## amorphous In-Zn-O with In:Zn = 1:5, In atom (neighbours O at 2.06, 2.13, 2.18, 2.18 and 2.19 Å; nearest metal Zn at 2.94 Å; 4.95 Å from the defect) at an O vacancy (charge +1; the missing O was bonded to 1 In and 3 Zn; nearest metals Zn at 1.3 Å, Zn at 1.7 Å, Zn at 2.3 Å, In at 2.6 Å and Zn at 3.3 Å)
LAK on r2SCAN geometries results
remark: a learned potential made the glass; it may ionize in a larger cell; this form is never the stable one in HSE06
integrated s spin density within the atom's PAW sphere: 0.003 electrons
p-projected spin density integrated over the atomic PAW sphere: 0.002 electrons
d spin density integrated over the atom's PAW sphere: 0.001 electrons

## gaseous Ru(PF3)5, 10 Pa partial pressure, N2 buffer gas at 100 Pa
unimolecular rate theory on ωB97M-V//PBE0-D3(BJ) results
remark: this method missed its lab check on main-group rates
log k upper limit (base 10, k in s⁻¹) for total one-step unimolecular decomposition at 100 °C: -5.5
log k upper limit (base 10, k in s⁻¹) for total one-step unimolecular decomposition at 200 °C: -0.2
log k upper limit (base 10, k in s⁻¹) for total one-step unimolecular decomposition at 300 °C: 3.3
log k upper limit (base 10, k in s⁻¹) for total one-step unimolecular decomposition at 400 °C: 5.6
temperature at which the upper bound on the total single-step unimolecular decomposition rate constant reaches 0.01 s⁻¹: 160 °C